At the DFT-PBEsol level, Hf1 Si4 Zr3 in Pmmm (at the lattice parameters of HfTi3Si4) shows an average DOS within approximately ±0.2 eV of the Fermi level of 0.371 states/eV per atom.
According to HSE03, MgZnSi4O10 in Amm2 has a calculated band-gap energy of 5.26 eV.
According to PET-MAD-S 1.6 (machine-learned potential), Al2 Ga3 In1 N6 in P3m1 (biaxially strained by +2% in the (11-20) plane) has a mean atomic volume of 12.1 Å³/atom.
According to SCAN, B1 ScN (under uniaxial strain of +2.4% in the [110] direction, other dimensions fixed) has a total energy per atom referenced to zero strain of 6.435 meV atom⁻¹ and an applied uniaxial stress (σ > 0 for tension) of 9.335 GPa.